{"formula": "Ru(acac)2(CO)2 adsorbed on Ru(10-15) precovered with 5.9 Si per nm²", "case": "1.69 nm² cell, acac: acetylacetonate", "xc": "rev-vdW-DF2", "remark": "this method missed its lab check on clean surfaces", "adsorbate binding energy (negative = attractive) [eV]": -1.87}